* monoclinic Pd2Au3Al2 (C2/m): r²SCAN mean interband ε″ (800–2500 nm) 30
* cubic LaMgCuGa (F-43m): r²SCAN mean interband ε″ (800–2500 nm) 21
* CaPd9In2 (P4/mmm): r²SCAN mean interband ε″ (800–2500 nm) 42
* CeNiP (P63/mmc): r²SCAN mean interband ε″ (800–2500 nm) 22
* Sc2AlB2 (Cmmm): r²SCAN mean interband ε″ (800–2500 nm) 21
* orthorhombic Pt2PdAl (Fmmm): r²SCAN mean interband ε″ (800–2500 nm) 38
* tetragonal La3BiO2 (I4/mmm): r²SCAN mean interband ε″ (800–2500 nm) 13
* TbPtSn (P-62m): r²SCAN mean interband ε″ (800–2500 nm) 17
* rhombohedral LaIr3 (R-3m): r²SCAN mean interband ε″ (800–2500 nm) 55
* CaTaIr2 (P4/mmm): r²SCAN mean interband ε″ (800–2500 nm) 29
* tetragonal LaPtGe3 (I4mm): r²SCAN mean interband ε″ (800–2500 nm) 24
* hexagonal Ta4InC3 (P63/mmc): r²SCAN mean interband ε″ (800–2500 nm) 23
* orthorhombic Rh6In5Al (Cmmm): r²SCAN mean interband ε″ (800–2500 nm) 20
* orthorhombic Ti5Ru6Ga (Immm): r²SCAN mean interband ε″ (800–2500 nm) 16
* hexagonal Ba2Sr2Zn3Si5 (P-6m2): r²SCAN mean interband ε″ (800–2500 nm) 11
* trigonal La3BiS2 (P-3m1): r²SCAN+rVV10 mean interband ε″ (800–2500 nm) 17
* rhombohedral La4RhAgAu2 (R-3m): r²SCAN mean interband ε″ (800–2500 nm) 23
* monoclinic ScTiW2C3 (Cm): r²SCAN mean interband ε″ (800–2500 nm) 24
* tetragonal ScPdAgAu (I-4m2): r²SCAN mean interband ε″ (800–2500 nm) 24
* tetragonal NbWIr2 (P4/mmm): r²SCAN mean interband ε″ (800–2500 nm) 15
* RuSi (Pnma): r²SCAN mean interband ε″ (800–2500 nm) 16
* monoclinic Y6Ge3SeS2 (C2/m): r²SCAN mean interband ε″ (800–2500 nm) 13
* monoclinic NiGeSe (P21/c): r²SCAN mean interband ε″ (800–2500 nm) 20
* tetragonal Mn2Au (I4/mmm): r²SCAN mean interband ε″ (800–2500 nm) 10